Simulation summary

Task: estimate the r²SCAN+rVV10 result for the reaction [C2H3O2]* + MoCl5 → Cl* + [C2H3O2]MoCl4 at a full inhibitor layer of acetic acid (bound by AcOH + OH* → C2H3O2* + H2O; 3.4 per nm²), less one molecule per cell, on a-SiO2 slab with 4.1 surface OH per nm² (slab cell with a surface area of 1.45 nm²) (remark: an unconfirmed saddle; one patch of a glass that a learned potential made; the slab has a lower form).
Answer: r‡(Mo–O) for the reacting atoms 2.36 Å, r‡(Cl–Si) for the reacting atoms 2.44 Å, r‡(Mo–Cl) for the reacting atoms 2.57 Å and r‡(O–Si) for the reacting atoms 1.88 Å

Task: estimate the HSE06-D3(BJ)//r²SCAN+rVV10 result for the reaction O-H* + BCl3 → O-BCl2* + HCl (first ligand exchange) on OH-functionalized amorphous InGaZnO4 (6.9 groups/nm²) (lateral cell size 1.16 nm²) (remark: one patch of a glass that a learned potential made; other bonds change too; the saddle covers only part of the step).
Answer: calculated thin-slab band gap including surface states at the transition state 2.97 eV

Task: estimate the optB88-vdW//r²SCAN+rVV10 result for the reaction [CH3O3S]* + HfCp(NMe2)3 → NMe2* + [CH3O3S]Hf(C5H5)(NMe2)2 (HfCp(NMe2)3 = (cyclopentadienyl)tris(dimethylamido)hafnium) at a full inhibitor layer of methanesulfonic acid (bound by MeSO3H + NH2* → CH3SO3* + NH3; 3.4 per nm²), less one molecule per cell, on amorphous Si3N4 with 4.3 NH2 and 4.3 NH per nm² (1.16 nm² cell) (remark: not checked against measurements; a higher saddle may lie on the way; an unconfirmed saddle; its edge-sharing tetrahedra may be unusually reactive; one patch of a glass that a learned potential made; the slab has a lower form).
Answer: ΔE_TS (vs. separated reactants) 2.07 eV and ΔE‡ (from the adsorbed state) 3.31 eV

Q: What does r²SCAN+rVV10 give for the band of the Si-H stretch of SiH bonded to three Si (2 modes per cell) at the reacting site before the step SiH3* → SiH* + H2(g) (at two bonded surface atoms (Si-SiH3 and Si-H)) on otherwise H-covered Si(110) (1.3 nm² cell) (remark: not checked against measurements; this method's intensities are noisy on Si and Ge, and weak ones by twofold or more)?
A: The infrared intensity per cell for polarization perpendicular to the surface is 15 km/mol.

Q: What does HSE06 (relaxed in HSE06) give for Cl on O's site in amorphous In-Ga-Zn oxide (In:Ga:Zn = 4:2:3) (at an O site originally bonded to Ga at 1.89 Å, Ga at 1.92 Å, In at 2.29 Å, In at 2.30 Å) (remark: a learned potential made the glass; not checked against measurements; one site in one model)?
A: The V_O filling energy per ½Cl2 (charge 0 vacant, +1 occupied, ε_F at the CBM, negative if energy is released) is -1.60 eV and the V_O filling energy per ½Cl2 (charge +2 vacant, +1 occupied, ε_F at the CBM, negative if energy is released) is -0.74 eV.

Q: What does RPBE//r²SCAN+rVV10 give for the reaction RuCl2(CO)* + CO(g) → RuCl2(CO)2* at the added Ru atom (originally bonded to 3 Ru) on Ru(0001) with a single adatom (A = 1.57 nm² per surface cell) (remark: not checked against measurements; a state may be metastable; its electronic state is in doubt)?
A: The energy change on ligand uptake is -1.72 eV.

Q: What does r²SCAN-D4//PBE0-D3(BJ) give for the gas-phase reaction In(vinyl)3 → InH(vinyl)2 + C2H2 (remark: not checked against measurements)?
A: The single-step enthalpy barrier at 298 K is 209.2 kJ/mol.

Task: estimate the r²SCAN+rVV10 result for GaMe3 adsorbed on hydroxylated monoclinic HfO2(001), with 7.6 bridging OH per nm² (coverage 0.95 per nm², intact).
Answer: surface deformation energy 0.22 eV, adsorbate deformation energy 0.35 eV, interaction energy of the strained adsorbate and surface in the distortion/interaction analysis -1.75 eV and nonlocal dispersion contribution to the adsorption energy -0.44 eV

Q: What does r2SCAN give for a vacancy on the oxygen sublattice next to interstitial hydrogen in θ-alumina in C2/m, no. 12 (charge -1, at a 3-fold site of O, Cs symmetry, atom: the defect's H, with 2 Al as neighbours)?
A: The Einstein frequency along the stiffest axis (all other atoms fixed) is 2129 cm⁻¹, the Einstein-oscillator wavenumber ν̃_E for one atom vibrating along its second-stiffest axis in an otherwise rigid lattice is 1660 cm⁻¹ and the Einstein-oscillator wavenumber ν̃_E for one atom vibrating along its axis of smallest force constant in an otherwise rigid lattice is 1144 cm⁻¹.

Q: What does rev-vdW-DF2 give for the reaction NiCp(NO)* → Ni(Cp)* + NO* on Ni/Si-terminated NiSi(010) (axes b < a < c)?
A: The stretched Ni-N bond length in the TS geometry (bond breaking) is 2.35 Å, the absolute value of the transition-state imaginary frequency, frozen slab is 91 cm⁻¹, the net adsorbate charge at the transition state from Bader analysis is -1.88 e and the ΔE_ZPE‡ for the forward reaction is -0.03 eV.

Q: What does rev-vdW-DF2 give for dissociation of adsorbed SiCl2OC(CH3)(CHC(CH3)(O)) into adsorbed SiClOC(CH3)(CHC(CH3)(O)) and an adsorbed Cl atom on the Si-terminated (111) surface of NiSi2 (remark: not checked against measurements)?
A: The reaction energy with each species adsorbed separately is -0.07 eV.

Q: What does ωB97M-V//r²SCAN+rVV10 give for SiMe4 adsorbed on AlN(0001), with NH2 on three in four of the top Al atoms and NH3 on the rest (intact molecule, surface coverage 1.00 nm^-2) (remark: not checked against measurements; the slab has an unscreened polarization field)?
A: The adsorption energy (negative if bound) is -0.41 eV.

Task: estimate the optB88-vdW//rev-vdW-DF2 result for SiClI3* on Si-terminated t-MoSi2(112) (remark: the same calculation in rev-vdW-DF2 missed its lab check; an adsorbate has partly split).
Answer: adsorption energy E_ads (negative = bound) -2.08 eV and ΔE_f [HCl(g)/SiH4(g)/HI(g)/H2(g) reference] -4.91 eV

Task: estimate the PBEsol ΔSCF on r²SCAN+rVV10 geometries result for a Hf atom (bonded to 4 Cl, and to 4 Cu of the surface) of intact adsorbed HfCl4 on bare Cu(111) (coverage 1.14 per nm²) (remark: not checked against measurements; less sure for a transition metal in a compound).
Answer: Hf 4f7/2 chemical shift from hafnium bonded to 4 Cl in the free HfCl4 molecule, vacuum-referenced by adding the adsorbate-free surface's work function -3.22 eV

Q: What does r²SCAN+rVV10 on rev-vdW-DF2 geometries give for an ordered monolayer of the amine C8H19N (R-NH2 → RNH2*, R = octyl) on bare Mo(110) (3.58 molecules per nm², 1 per cell) (remark: not checked against measurements)?
A: The reaction energy per molecule relative to the uncoated surface and gas-phase molecules (negative = favorable) is -1.83 eV and the work function of the bare surface is 4.76 eV.

Q: What does ωB97M-V//ωB97X-D3(BJ) give for dissociative ionization of gaseous TiCl(OH) into Ti(OH) + Cl⁺ + 2 e⁻ by electron impact (remark: not checked against measurements; a ground state's spin is unsure)?
A: The minimum energy thermochemically required for the reaction at 0 K is 18.18 eV.

Q: What does rev-vdW-DF2 with HSE06 band edges give for interstitial Ru in cubic Y2O3 in Ia-3 (with the pure elements as reservoirs) (remark: a lower state may be missing; not checked against measurements)?
A: The E_form (E_F at midgap) is 3.53 eV and the favored charge state for the Fermi level at the gap center is 2 e.

Task: estimate the r²SCAN molecular dynamics result for the recoil ejection of GeH from the surface of dimerized Si0.5Ge0.5(100) (2×1) with one H adsorbed on every dimer atom (kick 25° from the outward normal at a random open azimuth to the group GeH as a whole, which has 2 Ge-Ge and 1 Ge-Si bonds to the surface and whose Ge lies 1.45 Å below the highest atom, 1.22 nm² cell at 0 K, one trajectory after a recoil of 8.49 eV).
Answer: potential energy change at 156.62 fs 6.50 eV and potential energy change at 196.4 fs 6.53 eV

Task: estimate the ωB97X-D3(BJ) result for gaseous AlMe(OH)2 (name: dihydroxo(methyl)aluminium).
Answer: zero-point vibrational energy 1.725 eV

Task: estimate the r²SCAN+rVV10 result for one H2S molecule on free-standing monolayer h-BN with a four-atom hole (one N and its three neighbours) whose 6 rim atoms are replaced by O (in its physisorption well).
Answer: perpendicular distance d of the centre of mass from the sheet's central plane 2.57 Å, lateral COM distance from the defect centre 0.42 Å, angle between the line from the molecule's S to the mean of its H and the normal that points away from the sheet 177 degrees, Bader charge of the molecule 0.00 e, shortest H(molecule)–O(sheet) distance 2.32 Å and longest S-H bond length in the molecule 1.344 Å

Task: estimate the PBEsol result for a platinum substitutional on aluminum in B2 nickel monoaluminide in Pm-3m, no. 221 (remark: not checked against measurements).
Answer: defect relaxation volume 2.5 Å³, rate of change of formation energy with (001) in-plane biaxial tensile strain -19 meV/% and dE_f/dε (uniaxial stress ∥ [100], tensile ε > 0) -6 meV/%